According to r2SCAN+rVV10, a free-standing (101) film of 5 cation layers cut from polar orthorhombic (Pmn21) HfO2 (indexed on a 3.4 × 5.1 × 3.8 Å cell, bare, faces named by its polarization as cut) (remark: not checked against measurements; the film left that phase as it relaxed, and what it became depends on the search; the k-mesh can miss a band edge) has an ionisation potential at the positive polar surface of 7.47 eV, an ionization energy of the negative polar surface of 7.51 eV, an EA of the positively polarized surface of 3.26 eV, an electron affinity (negative polarization face) of 3.30 eV and a calculated bandgap (counting any surface states) of 4.2 eV.